First-principles data

According to DFT (r2SCAN), a VMnFe$_{4}$Si$_{2}$(01-18) slab [R-3m, rhombohedral] has a γ$_{surf}$ of 2.40 J m⁻².
At the DFT (r2SCAN) level, eulytite (bismuth orthosilicate) shows a ΔE$_{f}$ of -2.18 eV/atom.
At the r²SCANh level, AgIn(SeO4)2 [C2/m] shows a ΔE$_{f}$ of -0.89 eV/atom.
At the r²SCAN+rVV10 level, PbZrO$_{4}$ [P2/c, monoclinic] shows a ΔE$_{f}$ of -2.38 eV/atom.